Calculated properties

α-cristobalite SiO2(101) surface with 4.9 single silanol groups per nm², band of the O-C stretch of CH2 bonded to C and O (the highest in wavenumber of 3 such; one mode per cell) at the reacting site after the step O-H* + Hf(OEt)4 → O-Hf(OEt)3* + EtOH, simulation cell of 1.6 nm² by rev-vdW-DF2 (remark: not checked against measurements; the product may have lower forms) → infrared intensity I_⊥ (per cell, field perpendicular to the surface plane) 0.1 km/mol